First-principles data

compound & space group & theory & result \\
\hline
Hf2TaInC & P4/mmm & SG4 & formation enthalpy -0.41 eV atom⁻¹ \\
lutetium titanate & C2/m & optB88-vdW & theoretical direct gap Eg,dir 3.685 eV \\